r²SCAN predicts that Pt replacing Ge in cubic Fe3Ge in Fm-3m, No. 225 (1 out of 8) has an energy of substitution of -0.4 eV.
HSE06 gives In replacing Ge in hexagonal CaRh6Ge3Sb in P-6m2, No. 187 (1 out of 9) an energy of substitution of 1.1 eV.
MACE-MPA-0 (machine-learned potential) gives Nb substituting for Mo in Ti2Mo2Rh in I4/mmm (1 in 10) an energy of substitution of 0.1 eV.
HSE06 gives I replacing S in galena (PbS) in Fm-3m, No. 225 (1 out of 16) (remark: doubtful: it includes the strain energy of another functional's geometry) an energy of substitution of 1.2 eV.
PBEsol gives Ba replacing Ca in tetragonal CaPdBN in P4/nmm, No. 129 (1 out of 16) an energy of substitution of 1.1 eV.
PBEsol gives N replacing As (site 2 of 2) in tetragonal ordered InP0.25As0.5Sb0.25 in I-4, No. 82 (1 out of 8) an energy of substitution of 1.6 eV.
r²SCAN+D3(BJ)+SOC gives Nb replacing Sc in cubic Sc4Rh7Ge6 in Im-3m, No. 229 (1 out of 8) an energy of substitution of 1.9 eV.
PBEsol predicts that Sc replacing Y in tetragonal Y2Zn2In in P4/mbm, No. 127 (1 out of 12) has an energy of substitution of 0.2 eV.
PBEsol predicts that Na replacing Zr in tetragonal ordered Hf0.5Zr0.5Zn in P4/mmm, No. 123 (1 out of 8) (remark: doubtful) has an energy of substitution of 1.8 eV.
r²SCAN+SOC gives Bi substituting for Ru in RuN2 in Pnnm (1 in 8) an energy of substitution of 3.3 eV.
r²SCAN gives Fe replacing Ga (site 2 of 3) in monoclinic Ga3AlBAs5 in Cm, No. 8 (1 out of 15) an energy of substitution of 1.6 eV.
PET-OMAD-S (machine-learned potential) predicts that Ga replacing Pt in Cr3Si-type Mo3Pt (1 out of 8) has an energy of substitution of -0.3 eV.
PET-OMat-S (machine-learned potential) gives W substituting for Mo (site 1 of 3) in TiMo3Al12 in Cm (1 in 6) an energy of substitution of 0.6 eV.
r²SCAN predicts that Ga replacing Si (site 2 of 3) in trigonal V3CoNi2Si3 in P3m1, No. 156 (1 out of 12) (remark: doubtful: the cells may be in different spin or electronic states, so their differences needn't come from the stated change) has an energy of substitution of -0.2 eV.
PET-OMat-S (machine-learned potential) gives Ti replacing Mo (next to 7 Mo, 6 Nb and 1 V) in monoclinic NbVMo3 in C2/c, No. 15 (1 out of 18) an energy of substitution of 0.0 eV.
PBEsol predicts that Pb replacing Ba in tetragonal Ba2MnO4 in I4/mmm, No. 139 (1 out of 10) (remark: not the ground state) has an energy of substitution of 3.7 eV.
HSE06 gives Zn substituting for Ag in La5AgSn2 in I4/mmm (1 in 4) an energy of substitution of -0.1 eV.
MACE-MPA-0 (machine-learned potential) predicts that Ti replacing Zr in hexagonal ZrNi3Ge2 in P6_3/mmc, No. 194 (1 out of 6) has an energy of substitution of 0.6 eV.
PBEsol predicts that P replacing Se in a sheet of TiSe2 (1 out of 24) has an energy of substitution of 1.5 eV.
mBEEF gives Hg substituting for Al (4-fold site) in BaPt2Al2 in Cmme (1 in 12) (remark: doubtful: it includes the strain energy of another functional's geometry) an energy of substitution of 1.0 eV.
SevenNet-0 (machine-learned potential) predicts that N replacing O (next to 2 Pt and 1 Ti) in tetragonal TiPtO4 in I4_1md, No. 109 (1 out of 24) has an energy of substitution of 3.4 eV.
GAM predicts that Ga replacing Ge in cubic IrGe2 in Fm-3m, No. 225 (1 out of 16) has an energy of substitution of -0.2 eV.
SevenNet-0 (machine-learned potential) gives Pt replacing Ir (4-fold site) in tetragonal Mg2Ir5CuB2 in P4/mbm, No. 127 (1 out of 20) an energy of substitution of -0.1 eV.
PBEsol gives Lu substituting for Gd (site 1 of 3) in monoclinic Gd2O3 in C2/m (1 in 12) an energy of substitution of 0.0 eV.